Calculated properties

TaN (space group P-6m2), free-standing 0.73 nm diameter [10-10] nanowire, 20 atoms per repeat, as Ta10N10 by r2SCAN => share of the bulk's bonds lost in the ideal cut (bonds of up to 2.67 Å) 32 %, share of undercoordinated atoms in the ideal cut 80 %
TiSi2 (space group Fddd, #70), suspended 0.44 nm diameter [010]-oriented nanowire, a < b < c setting, 9 atoms per wire unit cell, composition Ti3Si6 by r2SCAN => share of the bulk's bonds lost in the ideal cut (bonds of up to 3.06 Å) 53 %, share of undercoordinated atoms in the ideal cut 100 %
Mo (space group Im-3m, #229), suspended 1.01 nm diameter [100]-oriented nanowire, 16 atoms per unit cell by r2SCAN => share of the bulk's bonds lost in the ideal cut (bonds of up to 3.28 Å) 27 %, share of undercoordinated atoms in the ideal cut 75 %
WSi2 (space group I4/mmm), free-standing 0.82 nm diameter [110] nanowire, 18 atoms per repeat, as W6Si12 by r2SCAN => share of the bulk's bonds lost in the ideal cut (bonds of up to 3.13 Å) 31 %, share of undercoordinated atoms in the ideal cut 89 %
RuSi (space group Pm-3m, #221), suspended 0.55 nm diameter [110]-oriented nanowire, 8-atom Ru4Si4 repeat unit by r2SCAN => share of the bulk's bonds lost in the ideal cut (bonds of up to 3.03 Å) 46 %, share of undercoordinated atoms in the ideal cut 100 %
Al (space group Fm-3m, #225), suspended 2.11 nm diameter [100]-oriented nanowire, 88 atoms per unit cell by r2SCAN => share of the bulk's bonds lost in the ideal cut (bonds of up to 3.38 Å) 13 %, share of undercoordinated atoms in the ideal cut 41 %
Os (space group P63/mmc, #194), suspended 0.48 nm diameter [10-10]-oriented nanowire, 6 atoms per unit cell by r2SCAN => share of the bulk's bonds lost in the ideal cut (bonds of up to 3.21 Å) 53 %, share of undercoordinated atoms in the ideal cut 100 %
Al3Sc (space group Pm-3m), free-standing 0.46 nm diameter [111] nanowire, 7 atoms per repeat, as Al5Sc2 by r2SCAN => share of the bulk's bonds lost in the ideal cut (bonds of up to 3.47 Å) 57 %, share of undercoordinated atoms in the ideal cut 100 %
Rh (space group Fm-3m, #225), suspended 0.96 nm diameter [110]-oriented nanowire, 14 atoms per unit cell by r2SCAN => share of the bulk's bonds lost in the ideal cut (bonds of up to 3.23 Å) 25 %, share of undercoordinated atoms in the ideal cut 71 %
Cu (space group Fm-3m), free-standing 0.48 nm diameter [110] nanowire, 4 atoms per repeat by r2SCAN => share of the bulk's bonds lost in the ideal cut (bonds of up to 3.03 Å) 46 %, share of undercoordinated atoms in the ideal cut 100 %
RhSi (space group Pnma), free-standing 0.58 nm diameter [010] nanowire, 6 atoms per repeat, as Rh3Si3 by r2SCAN => share of the bulk's bonds lost in the ideal cut (bonds of up to 2.89 Å) 42 %, share of undercoordinated atoms in the ideal cut 100 %
Co (space group Fm-3m), free-standing 0.48 nm diameter [100] nanowire, 6 atoms per repeat by PBEsol => share of the bulk's bonds lost in the ideal cut (bonds of up to 2.94 Å) 50 %, share of undercoordinated atoms in the ideal cut 100 %
RuAl (space group Pm-3m, #221), suspended 1.17 nm diameter [100]-oriented nanowire, 24-atom Al12Ru12 repeat unit by r2SCAN => share of the bulk's bonds lost in the ideal cut (bonds of up to 3.1 Å) 22 %, share of undercoordinated atoms in the ideal cut 67 %
Ag (space group Fm-3m, #225), suspended 1.31 nm diameter [100]-oriented nanowire, 32 atoms per unit cell by r2SCAN => share of the bulk's bonds lost in the ideal cut (bonds of up to 3.48 Å) 22 %, share of undercoordinated atoms in the ideal cut 62 %
Au (space group Fm-3m, #225), suspended 0.57 nm diameter [100]-oriented nanowire, 6 atoms per unit cell by r2SCAN => share of the bulk's bonds lost in the ideal cut (bonds of up to 3.5 Å) 50 %, share of undercoordinated atoms in the ideal cut 100 %
Mo2N (space group I41/amd, #141), suspended 0.48 nm diameter [001]-oriented nanowire, 12-atom Mo8N4 repeat unit by r2SCAN => share of the bulk's bonds lost in the ideal cut (bonds of up to 2.51 Å) 33 %, share of undercoordinated atoms in the ideal cut 100 %
TiSi (space group Pnma, #62), suspended 0.82 nm diameter [001]-oriented nanowire, 18-atom Ti9Si9 repeat unit by r2SCAN => share of the bulk's bonds lost in the ideal cut (bonds of up to 3.08 Å) 28 %, share of undercoordinated atoms in the ideal cut 89 %